Crystal  Space group  System  Functional  Result
W2SSeTe2  #156  Cl substitutional on Te (site 1 of 2), 1 out of 8  r2SCAN+rVV10  ΔE_sub 0.12 eV
NaBiF6  Fm-3m  (001) surface, 13.0 Å film  DFT-r2SCAN  computed bandgap energy 3.64 eV
fluorite-type TiH2(111)  -  thickness t = 10.2 Å  DFT-r2SCAN  work function Φ 4.11 eV
TiSiO4  #12  -  DFT-r2SCAN  cell length a 9.571 Å; length of lattice vector b 3.701 Å; cell length c 7.278 Å